Relaxed structures from a DFT study of HI adsorbed on Mo(321) precovered with 6.3 I per nm²

They can include metastable forms and reference structures, such as a clean host or a free molecule. Learned potentials proposed many of the starting structures, and made any amorphous part.

A slab (HI8Mo66), relaxed in rev-vdW-DF2 with the first 30 atoms held:
75
Lattice="9.9571 0 0 -1.9914 11.1768 0 0 0 27.5" pbc="T T F"
Mo 0 0 6
Mo 7.966 1.863 6
Mo 5.974 3.726 6
Mo 3.983 5.588 6
Mo 1.991 7.451 6
Mo 0 9.314 6
Mo 2.987 0.532 6.841
Mo 0.996 2.395 6.841
Mo 8.961 4.258 6.841
Mo 6.97 6.121 6.841
Mo 4.978 7.983 6.841
Mo 2.987 9.846 6.841
Mo 5.974 1.065 7.683
Mo 3.983 2.927 7.683
Mo 1.991 4.79 7.683
Mo 0 6.653 7.683
Mo 7.966 8.516 7.683
Mo 5.974 10.379 7.683
Mo 8.961 1.597 8.525
Mo 6.97 3.46 8.525
Mo 4.978 5.322 8.525
Mo 2.987 7.185 8.525
Mo 0.996 9.048 8.525
Mo -0.996 10.911 8.525
Mo 3.983 0.266 9.366
Mo 1.991 2.129 9.366
Mo 0 3.992 9.366
Mo 7.966 5.854 9.366
Mo 5.974 7.717 9.366
Mo 3.983 9.58 9.366
Mo 6.997 0.79 10.222
Mo 4.993 2.662 10.204
Mo 3.016 4.518 10.215
Mo 1.017 6.383 10.228
Mo -0.981 8.25 10.213
Mo 7.002 10.104 10.219
Mo 0.049 1.303 11.051
Mo 8.013 3.166 11.053
Mo 6.022 5.038 11.073
Mo 4.03 6.891 11.051
Mo 2.031 8.757 11.052
Mo 0.05 10.621 11.074
Mo 4.992 0.003 11.904
Mo 3.025 1.856 11.877
Mo 0.998 3.693 11.901
Mo -0.987 5.592 11.909
Mo 7.002 7.442 11.889
Mo 4.979 9.271 11.902
Mo 7.983 0.48 12.71
Mo 6.011 2.376 12.743
Mo 2.005 6.075 12.71
Mo 4.006 4.203 12.753
Mo 0.038 7.96 12.777
Mo 8.003 9.792 12.762
Mo 0.958 1.04 13.472
Mo 9.015 2.937 13.477
Mo 7.002 4.826 13.476
Mo 4.923 6.587 13.504
Mo 3.056 8.519 13.476
Mo 1.044 10.427 13.479
Mo 3.968 11.016 14.25
Mo 1.967 3.397 14.281
Mo -0.006 5.399 14.255
Mo 5.958 8.969 14.267
Mo 3.862 1.563 14.372
Mo 7.819 7.156 14.393
I 6.332 2.398 15.593
I 7.542 10.874 15.59
I 3.634 5.242 15.671
I 0.26 7.919 15.653
I 3.951 9.133 16.328
I 0.039 3.6 16.412
I 3.042 0.788 16.87
I 6.922 6.351 16.958
H 8.2 6.714 17.972

A slab (HI8Mo66), relaxed in rev-vdW-DF2 with the first 30 atoms held:
75
Lattice="9.9571 0 0 -1.9914 11.1768 0 0 0 27.5" pbc="T T F"
Mo 0 0 6
Mo 7.966 1.863 6
Mo 5.974 3.726 6
Mo 3.983 5.588 6
Mo 1.991 7.451 6
Mo 0 9.314 6
Mo 2.987 0.532 6.841
Mo 0.996 2.395 6.841
Mo 8.961 4.258 6.841
Mo 6.97 6.121 6.841
Mo 4.978 7.983 6.841
Mo 2.987 9.846 6.841
Mo 5.974 1.065 7.683
Mo 3.983 2.927 7.683
Mo 1.991 4.79 7.683
Mo 0 6.653 7.683
Mo 7.966 8.516 7.683
Mo 5.974 10.379 7.683
Mo 8.961 1.597 8.525
Mo 6.97 3.46 8.525
Mo 4.978 5.322 8.525
Mo 2.987 7.185 8.525
Mo 0.996 9.048 8.525
Mo -0.996 10.911 8.525
Mo 3.983 0.266 9.366
Mo 1.991 2.129 9.366
Mo 0 3.992 9.366
Mo 7.966 5.854 9.366
Mo 5.974 7.717 9.366
Mo 3.983 9.58 9.366
Mo 6.992 0.791 10.222
Mo 4.996 2.66 10.204
Mo 3.018 4.521 10.21
Mo 1.016 6.388 10.227
Mo -0.981 8.251 10.211
Mo 7.002 10.106 10.223
Mo 0.048 1.298 11.046
Mo 8.012 3.161 11.058
Mo 6.024 5.04 11.067
Mo 4.027 6.897 11.05
Mo 2.025 8.767 11.064
Mo 0.052 10.614 11.074
Mo 4.995 0.005 11.922
Mo 3.025 1.856 11.871
Mo 1 3.696 11.892
Mo -0.984 5.592 11.905
Mo 7.004 7.441 11.881
Mo 4.978 9.274 11.898
Mo 7.987 0.469 12.726
Mo 4.008 4.213 12.734
Mo 2.006 6.077 12.704
Mo 6.017 2.379 12.758
Mo 0.035 7.956 12.796
Mo 8.01 9.784 12.765
Mo 0.96 1.039 13.451
Mo 9.019 2.947 13.464
Mo 6.997 4.828 13.479
Mo 4.926 6.579 13.492
Mo 3.057 8.54 13.483
Mo 1.046 10.422 13.531
Mo 3.841 1.603 14.323
Mo 1.971 3.406 14.274
Mo -0.007 5.37 14.254
Mo 5.952 8.934 14.264
Mo 3.993 11.013 14.274
Mo 7.799 7.138 14.389
I 7.323 11.024 15.509
I 6.208 2.456 15.64
I 3.567 5.284 15.635
I 0.258 7.839 15.648
I 3.994 9.067 16.349
I 0.044 3.573 16.443
I 2.955 0.311 16.576
I 6.954 6.57 17.091
H 8.205 5.576 17.587

A slab (HI8Mo66), relaxed in rev-vdW-DF2 with the first 30 atoms held:
75
Lattice="9.9571 0 0 -1.9914 11.1768 0 0 0 27.5" pbc="T T F"
Mo 0 0 6
Mo 7.966 1.863 6
Mo 5.974 3.726 6
Mo 3.983 5.588 6
Mo 1.991 7.451 6
Mo 0 9.314 6
Mo 2.987 0.532 6.841
Mo 0.996 2.395 6.841
Mo 8.961 4.258 6.841
Mo 6.97 6.121 6.841
Mo 4.978 7.983 6.841
Mo 2.987 9.846 6.841
Mo 5.974 1.065 7.683
Mo 3.983 2.927 7.683
Mo 1.991 4.79 7.683
Mo 0 6.653 7.683
Mo 7.966 8.516 7.683
Mo 5.974 10.379 7.683
Mo 8.961 1.597 8.525
Mo 6.97 3.46 8.525
Mo 4.978 5.322 8.525
Mo 2.987 7.185 8.525
Mo 0.996 9.048 8.525
Mo -0.996 10.911 8.525
Mo 3.983 0.266 9.366
Mo 1.991 2.129 9.366
Mo 0 3.992 9.366
Mo 7.966 5.854 9.366
Mo 5.974 7.717 9.366
Mo 3.983 9.58 9.366
Mo 7.001 0.798 10.21
Mo 4.981 2.67 10.21
Mo 3.006 4.519 10.217
Mo 1.01 6.394 10.229
Mo -0.984 8.241 10.215
Mo 6.993 10.117 10.214
Mo 8.008 3.172 11.048
Mo 4.028 6.9 11.043
Mo 0.051 1.314 11.066
Mo 6.013 5.046 11.075
Mo 2.03 8.764 11.055
Mo 0.046 10.617 11.076
Mo 3.011 1.867 11.918
Mo 1.02 3.716 11.87
Mo -0.984 5.566 11.928
Mo 6.995 7.462 11.881
Mo 5.021 9.304 11.891
Mo 3.006 11.17 11.868
Mo 7.962 0.466 12.728
Mo 5.992 2.339 12.71
Mo 1.993 6.047 12.712
Mo 3.992 4.231 12.783
Mo -0.002 7.905 12.801
Mo 8.013 9.801 12.759
Mo 3.013 8.498 13.429
Mo 0.958 1.11 13.506
Mo 8.969 2.915 13.48
Mo 6.972 4.855 13.478
Mo 4.928 6.697 13.493
Mo 1.071 10.465 13.493
Mo 3.982 1.485 14.312
Mo 0.022 5.206 14.315
Mo 7.866 7.147 14.331
Mo 5.968 9.001 14.33
Mo 3.988 10.979 14.302
Mo 1.94 3.515 14.353
I 6.934 2.494 15.463
I 1.103 8.45 15.459
I 3.953 5.239 15.641
I 7.991 10.568 15.579
I 2.646 1.976 16.715
I 8.578 5.838 16.718
I 4.555 9.62 16.747
H 7.841 0.255 18.179
I 8.646 1.436 19.013

A slab (HI8Mo66), relaxed in rev-vdW-DF2 with the first 30 atoms held:
75
Lattice="9.9571 0 0 -1.9914 11.1768 0 0 0 27.5" pbc="T T F"
Mo 0 0 6
Mo 7.966 1.863 6
Mo 5.974 3.726 6
Mo 3.983 5.588 6
Mo 1.991 7.451 6
Mo 0 9.314 6
Mo 2.987 0.532 6.841
Mo 0.996 2.395 6.841
Mo 8.961 4.258 6.841
Mo 6.97 6.121 6.841
Mo 4.978 7.983 6.841
Mo 2.987 9.846 6.841
Mo 5.974 1.065 7.683
Mo 3.983 2.927 7.683
Mo 1.991 4.79 7.683
Mo 0 6.653 7.683
Mo 7.966 8.516 7.683
Mo 5.974 10.379 7.683
Mo 8.961 1.597 8.525
Mo 6.97 3.46 8.525
Mo 4.978 5.322 8.525
Mo 2.987 7.185 8.525
Mo 0.996 9.048 8.525
Mo -0.996 10.911 8.525
Mo 3.983 0.266 9.366
Mo 1.991 2.129 9.366
Mo 0 3.992 9.366
Mo 7.966 5.854 9.366
Mo 5.974 7.717 9.366
Mo 3.983 9.58 9.366
Mo 7 0.8 10.209
Mo 4.985 2.667 10.214
Mo 3.005 4.517 10.22
Mo 1.02 6.386 10.217
Mo -0.987 8.252 10.205
Mo 6.992 10.111 10.213
Mo 8.009 3.177 11.048
Mo 2.033 8.758 11.049
Mo 0.057 1.314 11.057
Mo 6.011 5.038 11.079
Mo 4.034 6.894 11.051
Mo 0.048 10.623 11.074
Mo 3.014 1.867 11.908
Mo 1.033 3.721 11.906
Mo -0.992 5.574 11.87
Mo 6.996 7.446 11.898
Mo 5.016 9.307 11.891
Mo 3.004 11.157 11.871
Mo 7.973 0.482 12.717
Mo 5.998 2.327 12.718
Mo 1.985 6.043 12.735
Mo 0.011 7.911 12.73
Mo 3.999 4.213 12.795
Mo 8 9.811 12.755
Mo 8.979 2.929 13.447
Mo 3.002 8.493 13.439
Mo 0.97 1.119 13.498
Mo 7 4.854 13.507
Mo 4.936 6.715 13.493
Mo 1.046 10.449 13.503
Mo 3.982 1.473 14.302
Mo -0.006 5.335 14.305
Mo 7.946 7.074 14.314
Mo 5.919 9.075 14.306
Mo 4.011 10.946 14.306
Mo 1.949 3.452 14.408
I 1.024 8.303 15.448
I 7.008 2.573 15.466
I 4.086 5.135 15.609
I 7.976 10.655 15.581
I 0.452 4.383 16.829
I 4.477 9.716 16.811
I 3.094 1.629 16.852
I 7.479 6.875 17.126
H 6.185 7.968 17.247

A slab (HI8Mo66), relaxed in rev-vdW-DF2 with the first 30 atoms held:
75
Lattice="9.9571 0 0 -1.9914 11.1768 0 0 0 27.5" pbc="T T F"
Mo 0 0 6
Mo 7.966 1.863 6
Mo 5.974 3.726 6
Mo 3.983 5.588 6
Mo 1.991 7.451 6
Mo 0 9.314 6
Mo 2.987 0.532 6.841
Mo 0.996 2.395 6.841
Mo 8.961 4.258 6.841
Mo 6.97 6.121 6.841
Mo 4.978 7.983 6.841
Mo 2.987 9.846 6.841
Mo 5.974 1.065 7.683
Mo 3.983 2.927 7.683
Mo 1.991 4.79 7.683
Mo 0 6.653 7.683
Mo 7.966 8.516 7.683
Mo 5.974 10.379 7.683
Mo 8.961 1.597 8.525
Mo 6.97 3.46 8.525
Mo 4.978 5.322 8.525
Mo 2.987 7.185 8.525
Mo 0.996 9.048 8.525
Mo -0.996 10.911 8.525
Mo 3.983 0.266 9.366
Mo 1.991 2.129 9.366
Mo 0 3.992 9.366
Mo 7.966 5.854 9.366
Mo 5.974 7.717 9.366
Mo 3.983 9.58 9.366
Mo 6.994 0.79 10.219
Mo 4.995 2.66 10.218
Mo 3.016 4.518 10.216
Mo 1.01 6.391 10.226
Mo -0.973 8.248 10.213
Mo 7.003 10.11 10.218
Mo 4.028 6.89 11.047
Mo 0.041 1.307 11.057
Mo 8 3.17 11.061
Mo 6.021 5.035 11.053
Mo 2.027 8.763 11.07
Mo 0.05 10.617 11.067
Mo 3.02 1.855 11.866
Mo 1.008 3.691 11.879
Mo -0.984 5.583 11.923
Mo 7.01 7.447 11.872
Mo 4.986 9.287 11.883
Mo 2.997 11.174 11.914
Mo 7.965 0.498 12.737
Mo 6.008 2.397 12.733
Mo 2.013 6.059 12.71
Mo 8.017 9.802 12.748
Mo 4.035 4.201 12.764
Mo 0.049 7.967 12.814
Mo 4.937 6.595 13.443
Mo 0.965 1.026 13.453
Mo 9.003 2.952 13.52
Mo 7.017 4.782 13.53
Mo 3.059 8.546 13.481
Mo 1.056 10.419 13.53
Mo 1.973 3.364 14.238
Mo 0.014 5.366 14.262
Mo 7.782 7.192 14.321
Mo 5.967 8.946 14.251
Mo 3.983 10.989 14.281
Mo 3.91 1.578 14.354
I 3.376 5.362 15.535
I 7.321 10.983 15.526
I 0.166 7.795 15.711
I 6.083 2.005 16.131
I 0.033 3.416 16.327
I 4.002 9.019 16.327
I 6.904 5.641 16.42
I 2.843 0.188 16.489
H 5.445 1.219 17.532

A slab (HI8Mo66), relaxed in rev-vdW-DF2 with the first 30 atoms held:
75
Lattice="9.9571 0 0 -1.9914 11.1768 0 0 0 27.5" pbc="T T F"
Mo 0 0 6
Mo 7.966 1.863 6
Mo 5.974 3.726 6
Mo 3.983 5.588 6
Mo 1.991 7.451 6
Mo 0 9.314 6
Mo 2.987 0.532 6.841
Mo 0.996 2.395 6.841
Mo 8.961 4.258 6.841
Mo 6.97 6.121 6.841
Mo 4.978 7.983 6.841
Mo 2.987 9.846 6.841
Mo 5.974 1.065 7.683
Mo 3.983 2.927 7.683
Mo 1.991 4.79 7.683
Mo 0 6.653 7.683
Mo 7.966 8.516 7.683
Mo 5.974 10.379 7.683
Mo 8.961 1.597 8.525
Mo 6.97 3.46 8.525
Mo 4.978 5.322 8.525
Mo 2.987 7.185 8.525
Mo 0.996 9.048 8.525
Mo -0.996 10.911 8.525
Mo 3.983 0.266 9.366
Mo 1.991 2.129 9.366
Mo 0 3.992 9.366
Mo 7.966 5.854 9.366
Mo 5.974 7.717 9.366
Mo 3.983 9.58 9.366
Mo 7 0.801 10.209
Mo 4.985 2.667 10.214
Mo 3.005 4.517 10.22
Mo 1.02 6.386 10.217
Mo -0.987 8.252 10.206
Mo 6.992 10.111 10.213
Mo 8.009 3.177 11.048
Mo 2.033 8.758 11.049
Mo 0.057 1.314 11.058
Mo 6.011 5.038 11.08
Mo 4.033 6.894 11.051
Mo 0.048 10.623 11.074
Mo 3.015 1.867 11.91
Mo 1.033 3.721 11.907
Mo -0.992 5.574 11.871
Mo 6.995 7.446 11.898
Mo 5.016 9.306 11.89
Mo 3.005 11.156 11.87
Mo 7.972 0.482 12.715
Mo 5.999 2.327 12.719
Mo 1.985 6.043 12.733
Mo 0.011 7.911 12.729
Mo 3.999 4.214 12.796
Mo 7.999 9.812 12.756
Mo 8.979 2.927 13.448
Mo 3.002 8.494 13.439
Mo 0.969 1.119 13.498
Mo 7.001 4.855 13.508
Mo 4.936 6.713 13.492
Mo 1.045 10.449 13.503
Mo 3.985 1.471 14.301
Mo -0.006 5.334 14.305
Mo 7.947 7.074 14.313
Mo 5.92 9.075 14.304
Mo 4.01 10.942 14.305
Mo 1.95 3.453 14.41
I 1.025 8.303 15.448
I 7.005 2.584 15.464
I 4.081 5.14 15.612
I 7.975 10.654 15.582
I 3.083 1.639 16.845
I 0.443 4.387 16.833
I 4.476 9.716 16.814
I 7.483 6.872 17.128
H 6.19 7.96 17.258
